DFT results

an O dangling bond (backed by three Hf) with added H near the interface of amorphous HfO2 on monolayer MoS2, 1.5 Å into the amorphous HfO2 from interface 2 by HISS (remark: one site in one model; the defect moves or rebonds away from this site; a lower structure may be missing; not checked against measurements) → E_bind (free H atom reference, >0 = bound), EF = E_VBM of single-layer MoS2 4.18 eV
•N≡Ga3 dangling bond with an added H, near the interface of HfO2 on GaN(0001), 1.3 Å deep in GaN, interface 2, N-face (000-1) GaN/HfO2 by r²SCAN (remark: one site in one model; the defect moves or rebonds away from this site; a lower structure may be missing; not checked against measurements) → binding energy (BE) relative to gas-phase atomic H (EF − E_VBM = 0 in GaN, positive means bound) 3.81 eV
O vacancy near the Si4O5N2-on-Si(001) interface after H addition to the defect, 4.7 angstroms inside the Si4O5N2 (amorphous) from interface 1 by HSE (remark: one site in one model; the defect moves or rebonds away from this site; its rebonding leaves an atom further out short of a bond; the passivant doesn't stay bonded at the defect; its depth differs with its charge; not checked against measurements) → E_bind of H (isolated-atom reference, positive = stable against loss of the atom), same charge +2 with and without the atom 2.18 eV
O on N's site with added H near the interface of Al2O3 on GaN(0001), 4.1 Å deep in GaN, interface 1, Ga-face (0001) GaN/Al2O3 by r²SCAN (remark: one site in one model; the passivant doesn't stay bonded at the defect; its depth differs with its charge; not checked against measurements) → binding energy (BE) relative to gas-phase atomic H (EF − E_VBM = 0 in GaN, positive means bound) 2.91 eV, H binding energy relative to the gas-phase atom (positive when bound, EF midway between the VBM and CBM of GaN) 1.73 eV
SiO2/Si0.75Ge0.25(001) interface with the Si0.75Ge0.25 strained to Si, Si dangling bond (backed by two Si and one Ge, a model of the Pb1 centre) with added H near the interface, z = 1.0 Å into Si0.75Ge0.25, with z = 0 at interface 1 by r²SCAN (remark: one site in one model; a lower structure may be missing; the same calculation in HSE06 missed its lab check) → E_bind of H (isolated-atom reference, positive = stable against loss of the atom), same charge 0 with and without the atom 3.33 eV, binding energy (BE) relative to gas-phase atomic H (EF − E_VBM = 0 in Si0.75Ge0.25, positive means bound) 3.33 eV, H binding energy relative to the gas-phase atom (positive when bound, EF midway between the VBM and CBM of Si0.75Ge0.25) 3.33 eV, E_bind(H) (isolated-atom reference, exothermic positive, EF = E_CBM of Si0.75Ge0.25) 3.33 eV
O-site N with added H close to the a-Al2O3/a-InGaZnO4 interface, 6.5 angstroms inside the InGaZnO4 (amorphous) from interface 1 by r²SCAN (remark: one site in one model; includes a wider rearrangement of the stack; the passivant doesn't stay bonded at the defect; not checked against measurements) → E_bind of H (isolated-atom reference, positive = stable against loss of the atom), same charge +3 with and without the atom 3.07 eV, E_bind of H (isolated-atom reference, positive = stable against loss of the atom), same charge +2 with and without the atom 2.85 eV
N on Si's site with added H near the interface of pseudomorphic Si0.75Ge0.25 on Si(001), depth in Si = 7.2 Å, relative to interface 1 by r²SCAN (remark: one site in one model; not checked against measurements) → E_bind of H (isolated-atom reference, positive = stable against loss of the atom), same charge 0 with and without the atom 2.92 eV, binding energy (BE) relative to gas-phase atomic H (EF − E_VBM = 0 in Si0.75Ge0.25, positive means bound) 2.92 eV, H binding energy relative to the gas-phase atom (positive when bound, EF midway between the VBM and CBM of Si0.75Ge0.25) 2.92 eV, E_bind(H) (isolated-atom reference, exothermic positive, EF = E_CBM of Si0.75Ge0.25) 2.76 eV
oxygen vacancy with incorporated hydrogen near the interface between amorphous La2O3 and the amorphous SiO2 beneath it, 1.6 angstroms inside the SiO2 (amorphous) from interface 1 by HSE (remark: one site in one model; the defect moves or rebonds away from this site; the passivant doesn't stay bonded at the defect; an unsure charge correction; its depth differs with its charge; not checked against measurements) → hydrogen binding energy (positive when bound, relative to the free atom) for EF at the top of the valence band of amorphous La2O3 5.90 eV, H binding energy with EF at midgap of a-La2O3 (free-atom reference, positive = bound) 3.54 eV